Computed values

Crystal & Space group & Case & Theory & Volume [Å³/atom] \\
\hline
ordered Ta0.5Nb0.5C & P-6m2 & pressure: 5 GPa & LDA & 10.6 \\
PbZnTe2 & R3m & biaxial ε_∥ = +1%, (0001) plane & HSE06+D3 & 35.5 \\
CoNi4Ru2Si4 & P3m1 & - & PET-OMat-S (machine-learned potential) & 12.2 \\
RuCo3Al4 & P4/mmm & - & optPBE-vdW & 12.2 \\
In6TeSe2S3 & P3m1 & under uniaxial strain of -3% in the [11-20] direction & HSE06+D3 & 29.1 \\
Lu5BiS4 & Immm & - & PET-OMAD-S (machine-learned potential) & 21.0 \\
Cu2ZnGeSTe3 & Amm2 & pressure: 3 GPa & r²SCAN & 23.8 \\
TiPd7 & P-6m2 & - & EAM (force field) & 15.3 \\
PdCu2Zn2 & R-3m & - & HSE03 & 13.4 \\
K2RuI6 & Fm-3m & - & GGA-PBEsol & 36.4 \\
Ca2Co3NiSi4 & C222 & - & PET-OMat-S (machine-learned potential) & 15.1 \\
MgHgZn2Te2Se2 & P1 & - & GGA-PBEsol & 27.6 \\
CeNiMg3Al & Cmcm & - & GGA-PBEsol & 20.4 \\
Cd4Zn3S2Se5 & R3m & - & PET-OMat-S (machine-learned potential) & 21.0 \\
Zr2AlB & R-3m & - & MACE-MPA-0 (machine-learned potential) & 18.0 \\
Al6Si5 & R-3c & under uniaxial strain of -1% in the [0001] direction & GGA-PBEsol & 19.0 \\